Within rev-vdW-DF2, IrCl(CO)3(ads) on IrSi(011) (b < a < c setting) with outermost Si layer (remark: some starts fell apart, so it may be short-lived) is found to have a zero-point energy change on adsorption of -0.01 eV, a net Bader charge on the adsorbate of -1.12 e, a work function change on adsorption (one adsorbate per 1.57 nm²) of 0.20 eV and a highest harmonic wavenumber of the adsorbate of 2035 cm-1.

HF* on Ni/Si-terminated NiSi(111) was studied in rev-vdW-DF2, where its zero-point energy change on adsorption equals 0.03 eV, its net Bader charge on the adsorbate equals -0.08 e, its work function change on adsorption (one adsorbate per 1.16 nm²) equals 0.35 eV and its highest harmonic wavenumber of the adsorbate equals 3525 cm-1.

Within rev-vdW-DF2, Ni(CO)4 adsorbate on Ni-terminated δ-Ni2Si(100) (lattice axes b < a < c) (remark: some starts fell apart, so it may be short-lived) is found to have a zero-point energy change on adsorption of 0 eV, a net Bader charge on the adsorbate of -0.36 e, a work function change on adsorption (one adsorbate per 1.05 nm²) of 0.41 eV and a highest harmonic wavenumber of the adsorbate of 2053 cm-1.

Within rev-vdW-DF2, (CH3)3CNH2_ads on molybdenum (321) is found to have a zero-point energy change on adsorption of 0.04 eV, a net Bader charge on the adsorbate of 0.00 e, a work function change on adsorption (one adsorbate per 1.11 nm²) of -1.08 eV and a highest harmonic wavenumber of the adsorbate of 3334 cm-1.

Within rev-vdW-DF2, H2* on Al/Sc-terminated Al3Sc(111) is found to have a zero-point energy change on adsorption of 0.1 eV, a net Bader charge on the adsorbate of -0.10 e, a work function change on adsorption (one adsorbate per 1.16 nm²) of -0.08 eV and a highest harmonic wavenumber of the adsorbate of 3697 cm-1.

Within rev-vdW-DF2, cyclo[CH2CH2CH2CH2CH2] adsorbed on Si-terminated C49-TiSi2(021) (axes a < c < b) is found to have a zero-point energy change on adsorption of 0 eV, a net Bader charge on the adsorbate of -0.06 e, a work function change on adsorption (one adsorbate per 1.36 nm²) of -0.08 eV and a highest harmonic wavenumber of the adsorbate of 2992 cm-1.

Within rev-vdW-DF2, CH4* on Al/Ir-terminated IrAl(110) is found to have a zero-point energy change on adsorption of 0.02 eV, a net Bader charge on the adsorbate of -0.02 e, a work function change on adsorption (one adsorbate per 1.02 nm²) of -0.06 eV and a highest harmonic wavenumber of the adsorbate of 3055 cm-1.

cyclo-CH2CH2CH2CH2CH2/CoAl(110) (Al/Co termination) was studied in rev-vdW-DF2, where its zero-point energy change on adsorption equals -0.05 eV, its net Bader charge on the adsorbate equals -0.04 e, its work function change on adsorption (one adsorbate per 0.91 nm²) equals -0.66 eV and its highest harmonic wavenumber of the adsorbate equals 2995 cm-1.

SiH3F adsorbed on Si-terminated NbSi2(10-12) was studied in rev-vdW-DF2 (remark: some starts fell apart, so it may be short-lived), where its zero-point energy change on adsorption equals 0 eV, its net Bader charge on the adsorbate equals -0.55 e, its work function change on adsorption (one adsorbate per 1.53 nm²) equals 0.05 eV and its highest harmonic wavenumber of the adsorbate equals 2138 cm-1.

Within rev-vdW-DF2, NH3 adspecies on the Si termination of TaSi2(10-12) is found to have a zero-point energy change on adsorption of 0.12 eV, a net Bader charge on the adsorbate of 0.05 e, a work function change on adsorption (one adsorbate per 1.53 nm²) of -0.60 eV and a highest harmonic wavenumber of the adsorbate of 3425 cm-1.

Within rev-vdW-DF2, CH3CH2OH adsorbed on Co(0001) is found to have a zero-point energy change on adsorption of 0.03 eV, a net Bader charge on the adsorbate of 0.00 e, a work function change on adsorption (one adsorbate per 0.85 nm²) of -1.11 eV and a highest harmonic wavenumber of the adsorbate of 3581 cm-1.

Within rev-vdW-DF2, N(CH3)3* on Al/Ni-terminated NiAl(110) is found to have a zero-point energy change on adsorption of 0.07 eV, a net Bader charge on the adsorbate of -0.09 e, a work function change on adsorption (one adsorbate per 0.94 nm²) of -1.22 eV and a highest harmonic wavenumber of the adsorbate of 3018 cm-1.